First-principles data

When Cs3RbCo2Cl8 (P-3m1) is calculated with HSE06, the calculated least direct gap is 4.74 eV. When Tl2PuI4Br2 (C2/m) is calculated with r²SCAN+rVV10 shifted to the HSE06 gap, the refractive index at 589 nm (at 13° from a) is 2.28, the refractive index at 589 nm (along b) is 2.31 and the refractive index at 589 nm (at 25° from c) is 2.56. We ran r2SCAN on MgCoH3 (Pm-3m) and found that its electrons per atom (filled shells, Co 3d) is 8.2, its band centre from the valence band top (filled shells, Co 3d) is -1.70 eV, its electrons per atom (filled shells, H 1s) is 1.4 and its band centre from the valence band top (filled shells, H 1s) is -6.23 eV. When Ni2Zn2Ga (C2/m) is calculated with r2SCAN, the reflectance (450 nm) is 44 %, the reflectance (550 nm) is 43 %, the reflectance (633 nm) is 51 % and the reflectance (650 nm) is 53 %. We ran r2SCAN on La2PdInO6 (P2_1/c) and found that its electron mass (along b) is 1.4 m_e, its electron mass (at 6° from the normal to the bc plane) is 1.8 m_e and its electron mass (at 6° from c) is 2.5 m_e. When CoRh2 (P-3m1) is calculated with r2SCAN, the reflectance (450 nm) is 72 %, the reflectance (550 nm) is 76 %, the reflectance (633 nm) is 78 % and the reflectance (650 nm) is 79 %. When Ag5TeSe2 (I4/mmm) is calculated with r²SCAN+rVV10, the calculated band gap with spin-orbit coupling is 0.00 eV. We ran r²SCAN+U shifted to the HSE06 gap on BaErFe4O7 (C2) and found that its refractive index at 589 nm (nearly perpendicular to the bc plane) is 2.12, its refractive index at 589 nm (along b) is 2.22 and its refractive index at 589 nm (at 3° from c) is 3.63. We ran r2SCAN on the 119Sn Mössbauer spectrum of LiLuSn (P63mc) and found that its mean isomer shift against CaSnO3 or SnO2 is 1.72 mm/s. We ran r²SCAN+rVV10 on Ga4Sb3As (I-42m) and found that its elastic constant (C11) is 95.0 GPa, its elastic constant (C12) is 42.2 GPa, its elastic constant (C13) is 42.3 GPa, its elastic constant (C33) is 94.8 GPa, its elastic constant (C44) is 47.4 GPa and its elastic constant (C66) is 47.5 GPa. When RuSiP3O11 (R-3c) is calculated with r2SCAN, the gap slope with pressure is -8.0 meV/GPa, the calculated gap slope with log volume is 0.46 eV, the calculated least direct gap slope with log volume is -0.12 eV, the log moment slope with log volume is 0.15 and the hydrostatic bulk modulus is 57.5 GPa. We ran r2SCAN on Sc2AlSi2 (P4/mbm) and found that its elastic constant (C11) is 194 GPa, its elastic constant (C12) is 72.9 GPa, its elastic constant (C13) is 62.7 GPa, its elastic constant (C33) is 185 GPa, its elastic constant (C44) is 103 GPa and its elastic constant (C66) is 82.2 GPa.